{"formula": "Ge1 V5", "sg": "Cmmm", "case": "pressure: 15 GPa", "xc": "DFT (r2SCAN)", "lattice parameter along the a axis [Å]": 4.045, "unit-cell parameter b [Å]": 12.06, "c lattice constant [Å]": 3.064, "calculated density [g/cc]": 7.276, "average distance from each atom to its closest neighbor [Å]": 2.499, "shortest Ge–neighbor distance in the first coordination shell [Å]": 2.537}
{"formula": "Pd1 Pt1 W1", "sg": "Cmcm", "case": "+3.6% equibiaxial strain in (100)", "xc": "DFT (r2SCAN)", "lattice parameter along the a axis [Å]": 2.689, "unit-cell parameter b [Å]": 15.14, "c lattice constant [Å]": 4.650, "calculated density [g/cc]": 17.03, "average distance from each atom to its closest neighbor [Å]": 2.689, "shortest W–neighbor distance in the first coordination shell [Å]": 2.689}